Formula	Space group	Method	Lowest zone-center optical phonon frequency (negative if imaginary) [1/cm]
Zr2TiN	P63/mmc	DFT-PBEsol	49.83
Hf2ZrC2N	P-3m1	DFT-PBEsol	103.0
NiGeP3	Cc	PET-OMat-S (machine-learned potential)	98.22
K2AgCoH6	P-3m1	DFT-PBEsol	51.75